DFT results

r²SCAN predicts that polar orthorhombic Hf0.5Zr0.5O2 (space group 29) with cation-site Ba at 3.12% and compensating O vacancies on 1.56% of the O sublattice (clamped to the polar phase's (111) plane at -3% biaxial strain, in its own lowest orientation, one quasi-random Zr16Hf15BaO63 cell) (remark: not checked against measurements) has an energy referenced to the polar Pca21 film of 0.0 meV per formula unit.
GGA-PBEsol predicts that polar orthorhombic (Pca21) Hf0.5Zr0.5O2 with uncompensated vacancies on 3.12% of the O sites (clamped to the polar phase's (001) plane at -2% biaxial strain, in its own lowest orientation, one quasi-random Hf16Zr16O62 cell) (remark: not checked against measurements) has an energy referenced to the polar Pca21 film of -19.8 meV per formula unit.
GGA-PBEsol predicts that antipolar orthorhombic (Pbca) ZrO2 doped with 6.25 cat.% La, charge-compensated by oxygen vacancies on 1.56% of the O sites (clamped to the polar phase's (111) plane at -2% biaxial strain, in its own lowest orientation, one quasi-random Zr30La2O63 cell) (remark: not checked against measurements) has an energy referenced to the polar Pca21 film of -0.8 meV per formula unit.
r2SCAN+rVV10 predicts that HfO2:Ti (Pca2₁, Ti on 12.5% of cation sites) (clamped to the polar phase's (001) plane at 0% biaxial strain, in its own lowest orientation, one quasi-random Hf28Ti4O64 cell) (remark: not checked against measurements) has an energy referenced to the polar Pca21 film of 0.0 meV per formula unit.
r²SCAN predicts that antipolar orthorhombic (Pbca) ZrO2 doped with 6.25 cat.% Ga, charge-compensated by oxygen vacancies on 1.56% of the O sites (clamped to the polar phase's (001) plane at +2% biaxial strain, in its own lowest orientation, one quasi-random Zr30Ga2O63 cell) (remark: not checked against measurements) has an energy referenced to the polar Pca21 film of 10.8 meV per formula unit.
r²SCAN predicts that O-deficient t-Hf0.5Zr0.5O2 (P42/nmc) with 1.56% of O sites vacant and uncompensated (clamped to the polar phase's (111) plane at -2% biaxial strain, in its own lowest orientation, one quasi-random Hf16Zr16O63 cell) (remark: the same calculation in r2SCAN+rVV10 missed its lab check; the tetragonal cell is distorted, and is tetragonal only on average) has an energy referenced to the polar Pca21 film of 21.2 meV per formula unit.
r2SCAN+rVV10 gives monoclinic HfO2, space group P21/c, doped with scandium (6.25% of cation sites) and containing 1.56% compensating oxygen vacancies (clamped to the polar phase's (001) plane at -2% biaxial strain, in its own lowest orientation, one quasi-random Hf30Sc2O63 cell) (remark: not checked against measurements) an energy referenced to the polar Pca21 film of -34.4 meV per formula unit.
GGA-PBEsol gives antipolar orthorhombic (Pbca) HfO2 with N on 3.12% of the anion sites and compensating vacancies on 1.56% of the O sites (clamped to the polar phase's (001) plane at -2% biaxial strain, in its own lowest orientation, Hf32O61N2 cell) (remark: not checked against measurements) an energy referenced to the polar Pca21 film of -45.4 meV per formula unit.
HSE06 on r2SCAN+rVV10 geometries gives polar orthorhombic HfO2 (space group 29) with cation-site La at 6.25% and compensating O vacancies on 1.56% of the O sublattice (clamped to the polar phase's (001) plane at +2% biaxial strain, in its own lowest orientation, one quasi-random Hf30La2O63 cell) (remark: not checked against measurements) an energy referenced to the polar Pca21 film of -11.4 meV per formula unit.